Calculated properties

Q: What does RPBE at r²SCAN's lattice give for the Bi-N pair (Bi_{Si}–N_{i}) in silicon (Si) (charge +2, Cs symmetry, local vibrational mode: the 2nd highest of 3)?
A: The harmonic wavenumber (64-site cell, one k-point) is 825 cm-1.

Task: estimate the r²SCAN+rVV10 result for a gain peak (mostly the bend of OH bonded to Si) in the infrared difference spectrum (after less before, reacting groups only, field normal to the surface, 20 cm-1 line width) of the step O-H* + HfCp(NMe2)3 → O-Hf(C5H5)(NMe2)2* + HNMe2 on α-cristobalite SiO2(101) surface with 4.9 single silanol groups per nm² (1.6 nm² supercell) (remark: such values missed their lab check in r2SCAN+rVV10; the product may have lower forms).
Answer: harmonic wavenumber 1185 cm-1